Simulation summary

Crystal	Case	Functional	Remark	Reaction energy for filling the oxygen vacancy with ½N2 (charge state 0 → -1, Fermi level at the CBM, negative if favorable) [eV]	Reaction energy for filling the oxygen vacancy with ½N2 (charge state +2 → -1, Fermi level at the CBM, negative if favorable) [eV]
N_O defect in amorphous InGaZnO4 with a low mass density of 5.53 g cm⁻³	at an O site with original bond lengths of 1.81 and 1.90 Å (Ga–O) and 2.14 Å (In–O)	HSE06 (relaxed in HSE06)	a learned potential made the glass; not checked against measurements, and a related check on crystals missed; one site in one model	0.71	0.94